Calculated properties

compound, space group, functional, remark, alloy formation enthalpy from the Cm parent compounds In2PSb and Al2PSb [meV/atom]
AlInPSb, Cm, PBE0, doubtful: it includes the strain energy of another functional's geometry, 12.19